Simulation summary

| Formula | Space group | Case | Functional | Remark | Result |
|---|---|---|---|---|---|
| alpha-germanium selenide | Pnma | point defect Ag_i, with chemical potentials relative to the elements of 0 eV for Ag | r2SCAN+rVV10 with HSE06 band edges | a lower state may be missing; not checked against measurements | formation energy (charge +1, Fermi level at VBM) 0.55 eV; formation energy (charge 0, Fermi level at VBM) 1.65 eV; formation energy (charge -1, Fermi level at VBM) 2.50 eV; defect formation enthalpy with the Fermi energy at midgap 1.22 eV |
| transition state of the gas-phase ligand exchange Co(acac)2 + SiH2Cl2 → Co(acac)Cl + SiH2ClOC(CH3)(CHC(CH3)(O)) | - | quartet path; acac: acetylacetonate | ωB97X-D3(BJ) | - | interatomic distance R(Si-O) of the incipient bond 1.80 angstrom; Mayer bond order of the developing silicon–oxygen bond 0.68 |
| amorphous In-Ga-Zn oxide (In:Ga:Zn = 1:3:2) | - | Ga atom (bonded to 5 O; to 4 O without the defect; 2.92 Å from the defect) at an O vacancy (charge +2; the missing O was bonded to 2 Ga and 1 Zn; nearest metals Ga at 2.0 Å, Zn at 2.2 Å, Ga at 2.2 Å, Ga at 2.9 Å and Ga at 2.9 Å) | LAK on r2SCAN geometries | such values missed their lab check; a learned potential made the glass | C_Q(⁷¹Ga) -21.2 MHz |
| HfO2(-111) (monoclinic, fluorinated, F coverage 18.3 nm⁻²) | - | surface Hf atom (bonded to 4 F and 4 O; 2.2 Å below the adsorbate-free surface's top heavy atom) beside intact adsorbed ClF3, coverage 0.76 per nm² | PBEsol ΔSCF on r2SCAN+rVV10 geometries | its lab check passed, but had no case like this; the surface is metastable, as it has a lower form; partly dissociated, with a bond stretched by over 18%; a bond of the surface opens; less sure for a transition metal in a compound | hafnium 4f7/2 core-electron binding energy shift (ΔCEBE) from the same level in the substrate 0.91 eV |